AgBiOI₂ (P4/nmm) by r2SCAN+rVV10 → density 7.46 g/cm³, energy above competing phases 23 meV/atom, cohesive energy 3.04 eV/atom
CaFe(CN)₂ (R3̄m) by DFT-r2SCAN → density 2.62 g/cm³, energy above competing phases 533 meV/atom, cohesive energy 5.41 eV/atom, states at Fermi level 0.28 per eV per atom
Mg₂MnPI₃ (Pmm2) by DFT-r2SCAN → magnetic moment 0.0 μB/atom
CuCrZrSe₄ (P4₁22) by r2SCAN+rVV10 → volume 22 Å³/atom
Na₂CdF₄ (I4̄2d) by DFT-r2SCAN → magnetic moment 0.0 μB/atom
RhPb₂ (Fddd) by DFT-r2SCAN → bulk modulus 90 GPa
UTa₂C₂ (P3̄m1) by DFT-r2SCAN → density 14.64 g/cm³, energy above competing phases 152 meV/atom, cohesive energy 7.77 eV/atom, states at Fermi level 0.72 per eV per atom
La₂InAlO₆ (R3̄) by DFT-r2SCAN → computed band gap 4.9 eV
scheelite-type BaMoO₄ by DFT-PBE → density 4.77 g/cm³, energy above competing phases -149 meV/atom, cohesive energy 6.03 eV/atom [experimental value: density = 4.975 g/cm³ (298 K)]
SiSe₂ (Ibam) by DFT-r2SCAN → computed band gap 2.3 eV [experimental value: SiSe2 (phase not stated): band gap = 2.4 eV]
BaIr₃Sn₄ (P4/mmm) by DFT-r2SCAN → magnetic moment 0.0 μB/atom
MgNiF₅ (P1̄) by r2SCAN+U → volume 11 Å³/atom
ZnMnRhO₄ (Imma) by a study of an altermagnet's splitting in HSE06 (with r2SCAN's k-mesh correction) → mean altermagnetic splitting in HSE06 0.045 eV
Hf₂BF₂ (P3̄m1) by r2SCAN+rVV10 → density 10.37 g/cm³, energy above competing phases 105 meV/atom, cohesive energy 6.57 eV/atom, states at Fermi level 0.20 per eV per atom
La₂TiO₄ (I4/mmm), double counting: following, kelvin: 600 by PBEsol+DMFT at 600 K, paramagnetic → paramagnet's gap by DMFT 0.0 eV, mass enhancement by DMFT 1.7, electronic heat capacity coefficient γ by DMFT, per formula unit 21.9 mJ/(mol K²), paramagnet's largest lasting local moment along one axis by DMFT 0.5 μB, largest instantaneous local moment along one axis by DMFT 1.40 μB
MnNi₄P (P3m1) by the learned potential PET-OMATPES → height above the crystal of the lowest other structure found, in a learned potential at its own relaxed structures -69 meV per atom